DFT results

a-In–Ga–Zn–O with cation ratio In:Ga:Zn = 2:3:1, 12 Zn atoms, undefected host, quenched structure no. 6 | DFT-r2SCAN (remark: not checked against measurements; a learned potential made the glass) | standard deviation over atoms of the initial-state Zn 1s shift 0.27 eV | lowest initial-state Zn 1s binding-energy shift (relative to their mean) -0.54 eV | highest initial-state Zn 1s binding-energy shift (relative to their mean) 0.43 eV
a-InZnO (In:Zn = 1:3), 54 Zn atoms, undefected host, quenched structure no. 7 | DFT-r2SCAN (remark: not checked against measurements; a learned potential made the glass) | standard deviation over atoms of the initial-state Zn 1s shift 0.29 eV | lowest initial-state Zn 1s binding-energy shift (relative to their mean) -0.66 eV | highest initial-state Zn 1s binding-energy shift (relative to their mean) 0.91 eV